Computed values

An H atom (neighbours Zn at 1.65 Å (which has 3 O), In at 2.08 Å (5 O); nearest O at 2.48 and 2.62 Å) at interstitial H (charge 0; as H on metal; nearest metals Zn at 1.6 Å, In at 2.1 Å, Zn at 3.2 Å, In at 3.5 Å and Ga at 3.6 Å) in low-density a-InGaZnO₄ model with ρ = 4.75 g·cm⁻³ was studied in HSE06 on r²SCAN geometries (remark: a learned potential made the glass; the structure isn't a minimum in HSE06; this form is never the stable one in HSE06), where its s-projected atomic spin population (PAW sphere) equals 0.178 electrons.